According to ωB97X-D3(BJ), gaseous OsOF2 (name: difluorooxoosmium) has a Hirshfeld charge on the Os atom of 0.56 e, a Hirshfeld charge on the O atom of -0.17 e and a Hirshfeld charge on each F atom of -0.20 e. According to B2GP-PLYP-D3(BJ)//ωB97X-D3(BJ), gaseous AsH2(SiH3) (name: (silyl)arsine) (remark: not checked against measurements) has a vertical ionization energy of 9.68 eV and an adiabatic ionization energy of 8.81 eV. According to ωB97X-D3(BJ), gas-phase ligand exchange between SiH3N(CH3)2 and SiH2I2 to form SiH3I and SiH2IN(CH3)2 has an activation entropy at 298 K and 1 bar (from separated reactants, singlet path) of -196.8 J/(mol K) and a zero-point contribution to the activation enthalpy (from separated reactants, singlet path) of 10.8 kJ/mol. At the DFT-r2SCAN level, an O atom (bonded to 2 In and 1 Ga; 3.42 Å from the defect) at interstitial H (charge +1; as a hydroxyl; nearest metals Zn at 2.4 Å, Zn at 2.6 Å, In at 2.7 Å, In at 2.9 Å and Zn at 3.0 Å) in amorphous oxide with a metal composition of In:Ga:Zn = 5:1:6 (remark: such values missed their lab check; a learned potential made the glass) shows a quadrupole coupling C_Q of ¹⁷O of 5.06 MHz and a field-gradient asymmetry η of 0.65. At the r2SCAN+rVV10 level, the etch step CF4(g) → CF3 (on 1 O) + F (on 2 In) (CF4 breaking its C-F bond) on clean bixbyite-type In2O3(111) (supercell cross-section 1.78 nm²) (remark: charges from the smooth valence density) shows a total Bader charge of the atoms that came from the gas (at the transition state) of -0.24 e and a total Bader charge of the atoms that came from the gas (with the products adsorbed) of -0.27 e. According to r2SCAN+rVV10, Rh/Rh(111), single adatom at an A-type step with alternating Rh and Mg edge atoms (remark: this method missed its lab check on barriers; the adatom is metastable, as it's lower once it enters or rearranges the surface; the program warned about an electronic state; the slab's magnetism may be an artefact; the added element's arrangement is assumed) has a barrier for descending the step by a hop, from its upper edge of 1.118 eV and a barrier for descending the step by exchange, from its upper edge of 0.185 eV. According to DFT-HSE06, C on Si's site next to interstitial C in diamond cubic Si (Fd-3m) (charge -1, spin 1/2, about C2v symmetry, nucleus: C with 1 C at 1.44 Å and 2 Si at 1.85 Å, part of the defect, 1.44 Å from the atom with the most spin) has an isotropic ¹³C hyperfine coupling a of -21.3 MHz, an axial ¹³C hyperfine coupling b (A∥ = a + 2b) of 2.12 MHz, a net spin on the atom (in its Voronoi cell) of 0.027 electrons, a net s spin on the atom (in its PAW sphere) of -0.003 electrons and a net p spin on the atom (in its PAW sphere) of 0.003 electrons. At the r2SCAN on r2SCAN+rVV10 geometries level, a C atom (bonded to 3 H and O; one of 4 alike) of gaseous tetramethoxohafnium (Hf(OMe)4) (isolated molecule) shows a Bader charge of C (ground state) of 0.60 e and a Bader charge of C (with the core hole, counting its charge) of -0.50 e. At the transition-state theory on optB88-vdW//r2SCAN+rVV10 level, the reaction AlEt3 → AlEt2* + Et* (AlEt3 = triethylaluminium) at a full inhibitor layer of (dimethylamino)trimethylsilane (bound by SiMe3(NMe2) → SiC5H14N* + ½ H2; 1.9 per nm²), less one molecule per cell, on bare Ru(0001) (1.57 nm² cell, gas at 10 Pa) (remark: not checked against measurements; other bonds change too; with estimated vibrations) shows a log10 of the reverse rate constant in s⁻¹ (250 °C) of 10.0. According to LAK on r2SCAN geometries, a Ga atom (bonded to 4 O at 1.84 to 1.90 Å) (the lower in coupling of 2 such) in amorphous Ga2O3 (defect-free, quenched sample 4) (remark: such values missed their lab check; a learned potential made the glass) has a quadrupole coupling C_Q of ⁷¹Ga of 12.6 MHz. According to DFT-r2SCAN, a C dopant on an O site paired with a H interstitial defect in α-Al2O3 (charge +3, C1 symmetry, local vibrational mode: the highest of 4, mainly a stretch of C-H) has an anharmonic fundamental wavenumber (along this mode alone) of 3196 cm-1, an anharmonic first-overtone wavenumber of 6269 cm-1, an anharmonic fundamental wavenumber (with D in place of H) of 2363 cm-1, an anharmonic H/D wavenumber ratio of 1.353 and an anharmonic change of the wavenumber (from the harmonic one) of -3.6 %. According to r2SCAN+rVV10 with HSE06 band edges, a K dopant on a Mo site in 2H-MoS2 (P6_3/mmc, #194) (Δμi = 0 for all elements, relative to the elemental phases) (remark: not converged with the cell's size; a lower state may be missing; not checked against measurements) has a formation energy with Fermi level in mid gap of 6.97 eV and a most stable charge with Fermi level in mid gap of -2 e. At the HSE06-D3(BJ)//r2SCAN+rVV10 level, tetrakis(ethylmethylamido)hafnium adsorbed on a full inhibitor layer of butanethiol (bound by BuSH + OH* → C4H9S* + H2O; 3.3 per nm²) on amorphous HfO2 with 6.7×10¹⁴ OH/cm² (simulation cell cross-section 1.19 nm²) (remark: not checked against measurements; one patch of a glass that a learned potential made) shows a molecular adsorption energy (negative if bound) of -0.90 eV. At the HSE06 on r2SCAN geometries level, an O atom (bonded to 2 In and 1 Ga; to 2 In, 1 Ga and 1 Zn without the defect; 2.31 Å from the defect) at an O vacancy (charge +2; the missing O was bonded to 2 In and 1 Ga; nearest metals In at 2.1 Å, In at 2.3 Å, Ga at 2.7 Å, Ga at 3.3 Å and Ga at 3.9 Å) in InGaZnO4 (amorphous, low density, 4.75 g/cm³) (remark: such values missed their lab check; a learned potential made the glass) shows a quadrupole coupling C_Q of ¹⁷O of 4.40 MHz. According to r2SCAN+rVV10 on rescaled rev-vdW-DF2 geometries, the Ru_Cu defect 1.2 Å below the Cu(110) surface (remark: the same calculation in rev-vdW-DF2 missed its lab check on pure metals) has a substitution energy (Ru taken from solid Ru, Cu returned to solid Cu) of 1.08 eV and a segregation energy (from the like site 3.7 Å deep, negative if this site is favored) of 0.13 eV. According to rev-vdW-DF2//r2SCAN+rVV10, the removal of one surface atom as PH3(g) on clean InP(110) surface after uptake of 10.9 H atoms/nm² (1.47 nm^2 surface supercell) (remark: not checked against measurements; a rebuilt layer, which a real surface needn't reach; an upper bound) has a removal energy (at the easiest site found, with any ligands taken from the surface) of 0.74 eV. According to r2SCAN + spin-orbit coupling + Boltzmann transport with a constant relaxation time, ZrBe5 (P6/mmm, #191) (crystal structure from r2SCAN) (remark: the same calculation in r2SCAN missed its lab check on Hall coefficients for a constant mean free path) has an ordinary weak-field Hall coefficient at 295 K (negative if electron-like) (field along a) of 7.27 ×10⁻¹⁰ m³/C, an ordinary weak-field Hall coefficient at 295 K (negative if electron-like) (field along c) of 12.3 ×10⁻¹⁰ m³/C and an ordinary weak-field Hall coefficient at 295 K (negative if electron-like) (averaged over directions) of 8.93 ×10⁻¹⁰ m³/C. According to rev-vdW-DF2, the dissociation of adsorbed CCN into adsorbed C2 and N on the Al/Co-terminated CoAl(110) surface (remark: not checked against measurements; the program warned about an electronic state) has a reaction energy (each species adsorbed separately) of -0.36 eV. At the rev-vdW-DF2 level, CH3F* dissociation to CH3* and F* on the Mo/N termination of β-Mo2N(001) (remark: not checked against measurements) shows a reaction energy (each species adsorbed separately) of -1.88 eV. At the r2SCAN with HSE06 band edges level, interstitial Fe in α-Si3N4 (P31c) (remark: a lower state may be missing; less sure for a partly filled d or f shell; an unsure finite-size correction; the carriers may be the host's own; a charge may not be stable; the host's gap may be too narrow) shows a transition level above valence band (-3/-4) of 5.66 eV and a transition level below conduction band (-3/-4) of 0.47 eV. At the RPBE//rev-vdW-DF2 level, the reaction of adsorbed N2H4 with adsorbed F to give adsorbed NH2NH and adsorbed HF on Mo(110) pre-covered with 7.1 F atoms per nm² (cell cross-section 1.12 nm^2) (remark: not checked against measurements; the layer rearranges into a higher form than its reference, and a lower one may exist; an adsorbed state may be short-lived) shows a reaction energy (each species adsorbed separately) of 0.47 eV. According to r2SCAN on HSE06 geometries, a Ge vacancy in argutite (GeO2) (charge -2, spin 1, about Ci symmetry, nucleus: O with 2 Ge at 1.77 to 1.78 Å, 2.77 Å from the atom with the most spin, mean of 2 alike) has a net spin on the atom (in its Voronoi cell) of 0.037 electrons. At the ωB97M-V//ωB97X-D3(BJ) level, the gas-phase dissociative ionization e⁻ + MoCl3(NEt2) → MoCl2(NEt2) + Cl⁺ + 2 e⁻ (remark: not checked against measurements) shows a thermochemical threshold energy at 0 K of 16.35 eV. At the HSE06 on r2SCAN geometries level, a Ga atom (bonded to 6 O; to 5 O without the defect; 2.50 Å from the defect) at interstitial H (charge +1; as a hydroxyl; nearest metals Ga at 2.5 Å, In at 2.5 Å, In at 2.6 Å, Ga at 2.7 Å and In at 2.8 Å) in amorphous oxide with a metal composition of In:Ga:Zn = 4:2:3 (remark: such values missed their lab check; a learned potential made the glass) shows a quadrupole coupling C_Q of ⁷¹Ga of 13.2 MHz. At the PBE0-D3(BJ)//ωB97X-D3(BJ) level, cleavage of the FeBr–CO bond in gas-phase FeBr(CO) (remark: not checked against measurements; a ground state's spin is unsure) shows a bond dissociation energy at 0 K of 1.74 eV. According to RPBE//r2SCAN+rVV10, the removal of one surface atom as H2O(g) on initially clean monoclinic ZrO2(-111) with 3.0 HF per nm² adsorbed (1.33 nm^2 surface supercell) (remark: not checked against measurements; a rebuilt layer, which a real surface needn't reach; an upper bound) has a removal energy (at the easiest site found, with any ligands taken from the surface) of 0.75 eV. According to r2SCAN-D4/SMD//B3LYP-D4, SiH(SiH3)2-SiH3 + HF2⁻ + NH4⁺ (aqueous Si–Si cleavage, Si cluster model) (with 3 extra water molecules treated explicitly, 1 mol L⁻¹ preassembled etchant, via an associative pathway) (remark: this method missed its lab check) has a Gibbs energy barrier at 25 °C (largest rise from the reactants or any minimum reached first) of 120.6 kJ/mol and a log10 of the Eyring rate per bond in s⁻¹ (25 °C, 1 mol/L of preassociated etchant) of -8.3. According to ωB97M-V/SMD//B3LYP-D4, the second intermediate in the aqueous cleavage of the W-O bond of WO2(OH)-OWO2OH (a cluster model of WO3) by acetic acid (3 further explicit waters, etchant at 1 mol/L, a path on which the metal first binds the new group; at this point: with the bond whole and a new group other than water on the metal) has a W-O Wiberg bond order (bond to the leaving group) of 0.27, an intrinsic atomic orbital charge on the central W of 2.06 e and an intrinsic atomic orbital charge on the leaving O of -0.84 e. At the DFT-r2SCAN level, Al-terminated CsCl-type NiAl(100) with an ordered adlayer of one H atom per primitive surface cell (primitive surface cell) (remark: the layer's order was imposed) shows a mean Al-H bond length between added atoms and the substrate of 1.58 Å. At the RPBE//r2SCAN+rVV10 level, the reaction H* + H* → H2(g) (recombinative desorption) at neighbouring atoms of two dimers in one row (Si-H and Si-H) on H-covered Si(001)-2×1, with one Sb atom just under the site (2.36 nm² cell) (remark: not checked against measurements; its electronic state is in doubt) shows a reaction energy (to the separated products) of 0.96 eV, a reaction energy (to the adsorbed products, before desorption) of 0.98 eV and a desorption energy of the gaseous product of -0.03 eV. According to harmonic transition-state theory on r2SCAN+rVV10//rev-vdW-DF2, the dissociation of adsorbed CH3N(CH2)CH2CH2N(CH3)CH3 into adsorbed CH3N(CH2)CH2CHN(CH3)CH3 and H on the Co/Si-terminated CoSi(100) surface (remark: the same calculation in rev-vdW-DF2 missed its lab check on barriers; the slab's lower magnetic state isn't used) has a log10 of the forward rate constant in s⁻¹ (200 °C) of 3.9, a log10 of the forward rate constant in s⁻¹ (300 °C) of 5.8, a log10 of the forward rate constant in s⁻¹ (400 °C) of 7.2 and a log10 of the backward rate constant in s⁻¹ (300 °C, per site at unit coverages) of 5.6. According to LAK on r2SCAN geometries, an O atom (bonded to 2 In and 1 Ga; 3.18 Å from the defect) at an O vacancy (charge +2; the missing O was bonded to 3 In and 1 Ga; nearest metals Ga at 2.0 Å, In at 2.3 Å, In at 2.5 Å, In at 2.7 Å and In at 3.3 Å) in amorphous In-Ga mixed oxide with a molar In-to-Ga ratio of 1:1 (remark: such values missed their lab check; a learned potential made the glass) has a quadrupole coupling C_Q of ¹⁷O of 5.34 MHz.